Na₂HF (R3̄m, #166) / r2SCAN + SOC / r²SCAN bandgap including SOC: 4.13 eV
Ca4Ga3Al (Pmm2) / r2SCAN / elastic stiffness C44: 42.1 GPa / elastic stiffness C55: 24.2 GPa / elastic stiffness C66: 42.9 GPa
ordered Hf₀.₇Zr₀.₃ (Immm, #71) / r2SCAN / ε′(633 nm): -0.27 / imaginary part of the dielectric function at 633 nm: 21
HgGeSb₂ (I4̄2d, #122) / r2SCAN+rVV10 / DOS(EF) (with SOC): 0.03 per eV per atom
K₃LuB₂₄ (Amm2, #38) / r2SCAN / R at λ = 450 nm: 24 % / R at λ = 550 nm: 20 % / R at λ = 633 nm: 15 % / R at λ = 650 nm: 13 %
Mg₁₄NbBi (P6̄m2, #187) / r2SCAN / N_4d(EF) of Nb in states/(eV·Nb atom): 1.49 / N_6s(EF) of Bi in states/(eV·Bi atom): 0.016 / N_6p(EF) of Bi in states/(eV·Bi atom): 0.40
La₂Pd₄InGa (P3̄m1, #164) / r2SCAN / La 5d PDOS per atom integrated over occupied states: 2.0 / occupied La 5d band center relative to the Fermi level: -2.51 eV / La 4f PDOS per atom integrated over occupied states: 0.2 / occupied La 4f band center relative to the Fermi level: -2.40 eV / Pd 4d PDOS per atom integrated over occupied states: 9.3 / occupied Pd 4d band center relative to the Fermi level: -3.27 eV
La₃Ga (Pm3̄m, #221) / r2SCAN / elastic stiffness C11: 56.6 GPa / elastic stiffness C12: 33.5 GPa / elastic stiffness C44: 21.6 GPa